First-principles data

Crystal	Symmetry	Case	Theory	Result
Ge2Sn3	R3m	+1.5% biaxial strain in the (0001) plane	LC-ωPBE	total energy per atom referenced to zero strain 6.970 meV per atom; average in-plane stress (tensile positive) 2.630 GPa
NaLi2AgSr2S4	No. 8	-	HSE06	calculated band gap E_g 3.35 eV